- uncovered (110) face of molybdenum, Br atom (in Br4Ti; bonded to Ti, and to 3 Mo of the surface; one of 2 alike) of reacted TiBr4 (split into Br2Ti (on Mo) and 2 × Br (on Mo)), coverage 0.89 per nm²: PBEsol ΔSCF on r²SCAN+rVV10 geometries (remark: not checked against measurements; other products may be lower) ΔBE(Br 3d5/2) vs. Br bonded to Ti in TiBr4(g) (adsorbate-free surface work function Φ added) -1.40 eV
- Ir(111), with a quarter layer of O in fcc hollows (2×2), Br atom (bonded to 3 Ir of the surface; Br-surface Ir 2.60 to 2.62 Å) of reacted SiBr4 (split into Br2Si (on Ir and O) and 2 × Br (on Ir)), coverage 0.98 per nm²: RPBE ΔSCF on r²SCAN+rVV10 geometries (remark: not checked against measurements; other products may be lower) ΔBE(Br 3d5/2) vs. Br bonded to Si in SiBr4(g) (adsorbate-free surface work function Φ added) -1.84 eV
- adsorbate-free β-Si3N4(10-10), Br atom (bonded to H, and to Si of the surface) of intact adsorbed HBr, coverage 0.76 per nm²: HSE06 ΔSCF on r²SCAN+rVV10 geometries (remark: not checked against measurements; at best metastable, as a reacted form is lower; less sure, as electrons probably drifted into a level that the hole pulls down) Br 3d5/2 core-electron binding energy shift (ΔCEBE) relative to Br bound to H in an isolated HBr molecule 0.71 eV
- amorphous SiO2 with 4.1 OH per nm², Br atom (in Br2Ti; bonded to Ti; one of 2 alike) of the adsorbed product of the step O-H* + O-TiBr3* → (O)2TiBr2* + HBr (earlier: TiBr4 binds at O-H and loses Br as HBr), coverage 0.69 per nm²: HSE06 ΔSCF on r²SCAN+rVV10 geometries (remark: not checked against measurements; one small patch, and a learned potential made the glass; the surface is metastable, as it has a lower form; the product may have lower forms) Br 3d5/2 core-electron binding energy shift (ΔCEBE) relative to Br bound to Ti in an isolated TiBr4 molecule -0.83 eV
- hydroxylated monoclinic HfO2(-111) surface (2.3 terminal OH/nm², 2.3 bridging OH/nm²), Br atom (bonded to Si) of intact adsorbed SiBr4, coverage 0.76 per nm²: PBEsol ΔSCF on r²SCAN+rVV10 geometries (remark: not checked against measurements; partly dissociated, with a bond stretched by over 18%; at best metastable, as a reacted form is lower) Br 3d5/2 core-electron binding energy shift (ΔCEBE) relative to Br bound to Si in an isolated SiBr4 molecule -2.66 eV